Computed values

* BeIr2Ru2Si2 (Pnma): GGA-PBEsol pressure coefficient of the highest zone-center phonon frequency 2.93 cm⁻¹ per GPa, mode Grüneisen parameter γi for the highest zone-centre optical mode 1.84, pressure slope dν/dP of the highest-wavenumber Raman band 2.93 cm⁻¹ per GPa, lowest mode Grüneisen parameter among Γ-point phonons above 50 cm⁻¹ 1.28, hydrostatic bulk modulus 274 GPa, maximum phonon frequency ω_max at the Gamma point (no NAC) 436 cm^-1
* Ge2Ni3 (P-6m2): r²SCAN pressure coefficient of the highest zone-center phonon frequency 3.50 cm⁻¹ per GPa, mode Grüneisen parameter γi for the highest zone-centre optical mode 1.79, pressure slope dν/dP of the highest-wavenumber Raman band 3.50 cm⁻¹ per GPa, lowest mode Grüneisen parameter among Γ-point phonons above 50 cm⁻¹ 1.04, hydrostatic bulk modulus 175 GPa, maximum phonon frequency ω_max at the Gamma point (no NAC) 340 cm^-1
* Mo4N3Ti (Cmcm): r²SCAN pressure coefficient of the highest zone-center phonon frequency 3.58 cm⁻¹ per GPa, mode Grüneisen parameter γi for the highest zone-centre optical mode 1.68, pressure slope dν/dP of the highest-wavenumber Raman band 3.58 cm⁻¹ per GPa, hydrostatic bulk modulus 303 GPa, maximum phonon frequency ω_max at the Gamma point (no NAC) 645 cm^-1